* YZrRh2 (space group P4/mmm): DFT-r2SCAN absorptive part of the interband relative permittivity at 0.5 eV 57, absorptive part of the interband relative permittivity at 0.75 eV 31, absorptive part of the interband relative permittivity at 1 eV 24, absorptive part of the interband relative permittivity at 1.25 eV 21, absorptive part of the interband relative permittivity at 1.5 eV 17, absorptive part of the interband relative permittivity at 2 eV 12